Task: estimate the HSE12s result for the (100) surface of Sc2Co2Si in C2/c (12.7 Å film).
Answer: WF 3.61 eV